Calculations on the (010) face of rubidium thallium selenide (Rb5TlSe4) (Pmmn, no. 59) with r2SCAN+rVV10 yield a surface energy of 0.29 J/m2. Calculations on the (100) face of intermetallic Fe2Pt (Fd-3m, no. 227) with r2SCAN yield a surface energy of 1.90 J/m2. With r2SCAN, we obtain for the (11-23) face of cobalt manganese nitride (CoMnN2) (R-3m, no. 166) a surface energy of 2.00 J/m2. Calculations on the (100) surface of CaPtGe2 (Immm) with r2SCAN yield a surface energy of 1.03 J/m2. With r2SCAN, we obtain for the (021) face of intermetallic MnRh4Sn6 (I-42m, no. 121) a surface energy of 1.09 J/m2. Calculations on the (11-21) surface of Ba3MgTaNbO9 (P3m1) with r2SCAN yield a surface energy of 1.19 J/m2. Calculations on the (110) face of intermetallic Mn5Co3 (Cmmm, no. 65) with r2SCAN yield a surface energy of 2.48 J/m2. Calculations on the (11-23) face of manganese cobalt silicide (Mn2Co3Si) (P6_3/mmc, no. 194) with r2SCAN yield a surface energy of 2.27 J/m2. With r2SCAN+rVV10, we obtain for the (100) face of Sb6O13 (Imm2, no. 44) (remark: perhaps lowered by a distortion) a surface energy of 1.14 J/m2. Calculations on the (101) surface of Zr3Cr2Ga6 (Pmmn) with r2SCAN yield a surface energy of 1.61 J/m2. With r2SCAN, we obtain for the (11-22) face of hexagonal lanthanum oxide (P-3m1, no. 164) a surface energy of 1.00 J/m2. With r2SCAN, we obtain for the (21-30) surface of La2Mn3Cu9As7 (P-6) a surface energy of 0.98 J/m2. With r2SCAN, we obtain for the (22-1) surface of HfWO4 (P2/c) (remark: perhaps lowered by a distortion) a surface energy of 0.81 J/m2. Calculations on the (201) surface of Ni2O(SO4) (C2/m) with r2SCAN+U (remark: perhaps lowered by a distortion) yield a surface energy of 0.60 J/m2. Calculations on the (001) face of In3AgAs2Se2 (P-4m2, no. 115) with r2SCAN+rVV10 yield a surface energy of 0.31 J/m2. With r2SCAN+U, we obtain for the (102) face of terbium rhodium oxide (TbRhO3) (Pnma, no. 62) a surface energy of 2.02 J/m2. With r2SCAN, we obtain for the (010) face of lanthanum cobalt rhodium boride (La2Co2Rh3B4) (Fmmm, no. 69) a surface energy of 1.74 J/m2. Calculations on the (311) face of intermetallic Fe3Sn4 (C2/m, no. 12) with r2SCAN yield a surface energy of 0.99 J/m2. Calculations on the (001) surface of La4BiTe3 (I4/mmm) with r2SCAN yield a surface energy of 0.48 J/m2. With r2SCAN, we obtain for the (001) surface of Mg2Rh3Si (Cmmm) a surface energy of 1.96 J/m2. With r2SCAN, we obtain for the (210) face of half-Heusler PtScSb a surface energy of 1.46 J/m2. Calculations on the (001) face of titanium indium oxide (Ti3InO) (Cmcm, no. 63) with r2SCAN yield a surface energy of 1.68 J/m2. With r2SCAN, we obtain for the (100) face of α-Rh2As a surface energy of 1.77 J/m2. With r2SCAN+rVV10, we obtain for the (101) surface of C4H4N2 (Pnnm) a surface energy of 0.13 J/m2.